First-principles data

1. HfBr4 on amorphous SiO2 with 4.1 Si-CH3 groups/nm², non-dissociative adsorption, θ = 0.69 nm⁻²: r2SCAN+rVV10 (remark: not checked against measurements; one small patch, and a learned potential made the glass) adsorption energy, defined as E(adsorbate/surface) − E(surface) − E(free adsorbate) -0.89 eV